Simulation summary

Compound; Symmetry; System; Method; Remark; Result
α-AlF3(01-12) at its fivefold site; -; reaction Al* + 3 F* + DME(g) → Al vacancy + AlF3(DME)(g) (DME = 1,2-dimethoxyethane) at a top Al atom (originally bonded to 5 F), 1.92 nm² cell; rev-vdW-DF2//r²SCAN+rVV10; not checked against measurements; overall reaction energy per removed atom 3.27 eV
monoclinic hafnium oxide; P2₁/c; N_O-Ca_Hf, defect charge 0, S = 1/2, O position (3 × Hf, d_avg = 2.08 Å), ~C1 point symmetry; HSE06; -; "sum of Ca atomic spin populations 0.03 electrons; sum of Hf atomic spin populations 0.00 electrons; sum of N atomic spin populations 0.72 electrons; sum of O atomic spin populations 0.26 electrons"
IrF₆* dissociation to IrF₅* and F* on the Al/Ir-terminated IrAl(110) surface at a preadsorbed CH₃ coverage of 6.8 nm⁻²; -; slab area 1.02 × 10⁻¹⁴ cm² per cell; harmonic transition-state theory on rev-vdW-DF2; "this method missed its lab check on clean surfaces' barriers; the saddle has no imaginary mode on a rigid slab; any barrier to entering the layer is left out; may be too fast, as any rise to the separated fragments isn't counted"; log10 of the unblocked reaction probability per gas-surface encounter at 300 °C (no blocking by the layer) 0.0
zinc-blende gallium arsenide; -; Ni_Ga center, neutral charge state, spin moment 3 μB, defect density 1×10²⁰ cm⁻³; r²SCAN + T-matrix and Boltzmann transport; "this method missed its lab check; leaves out scattering by the defect's spin or reorientation"; "lattice thermal conductivity κL at 300 K for a boundary mean free path of 20 nm 6.59 W m-1 K-1; lattice thermal conductivity κL at 300 K for a boundary mean free path of 100 nm 14.4 W m-1 K-1; lattice thermal conductivity κL at 300 K for a boundary mean free path of 1000 nm 26.3 W m-1 K-1"
freestanding ZnO thin film with (101̄0) orientation and 6 cation layers derived from the wurtzite structure (P63mc); -; (2×1) surface supercell, unpassivated, 1 Ga_Zn + 1 N_O per 34 Å², dopants in the top cation layer; r²SCAN+rVV10; not checked against measurements; "mean CN_eff(Ga) 3.9; average Ga bond length 1.873 angstrom; mean net atomic charge of Ga from Bader analysis 1.80 e; mean N–cation coordination number 4; average N bond length 1.890 angstrom; mean net atomic charge of N from Bader analysis -1.51 e"
3C-gallium phosphide; -; Re_Ga center, N↑ − N↓ equivalent to 0 μB at q = 0 and 1 μB at q = -1; r2SCAN; -; "total mass-weighted distortion ΔQ (0/-1) 1.96 amu^½ Å; max. atomic displacement, 0/-1 0.12 angstrom"
amorphous In-Zn oxide (In:Zn = 1:2); -; "In atom (with a share of the trapped electrons; neighbours O at 2.16, 2.21, 2.23 and 2.26 Å; nearest metal Zn at 2.63 Å; 2.59 Å from the defect) at interstitial H (charge -1; as a hydroxyl; nearest metals Zn at 2.4 Å, Zn at 2.4 Å, Zn at 2.4 Å, Zn at 2.4 Å and In at 2.5 Å)"; HSE06 ΔSCF on r²SCAN geometries; "not checked against measurements; a learned potential made the glass; it may ionize in a larger cell; metals trap two of the electrons, and in HSE06 such forms are almost never as stable as charge +1; without the cell's charged background, about 0.2 eV higher per unit of positive charge"; ΔBE(In 3d) relative to the In mean in the defect-free film -0.69 eV
(111)-oriented polar orthorhombic Hf₀.₅Zr₀.₅O₂ (space group Pca2_1) between short-circuited (0001)-oriented ruthenium electrodes; -; 6 cation planes thick, ordered alloy, hcp Ru strained to fit the film, abrupt single-domain model, polarization counted from cubic fluorite, with Mg in place of all the outermost cations and 1 O removed for each outermost cation at its top interface, polarized toward the top interface; RPBE on r²SCAN+rVV10 geometries; the same calculation in HSE06 missed its lab check; "Schottky barrier for electrons ΦBn (P away from the contact) 1.53 eV; n-type SBH (polarization into the interface) 2.09 eV; EF − EV at the interface that the polarisation points away from 2.52 eV; p-type Schottky barrier with polarisation pointing towards the interface 1.96 eV"